Computed values

Within HSE06, C5Ge2Si3 (Imm2, #44) is found to have a calculated band gap Eg of 0.00 eV. Within r2SCAN, AgCu2AsTe4 (I-42m, #121) is found to have a volume of 28.0 A^3/atom.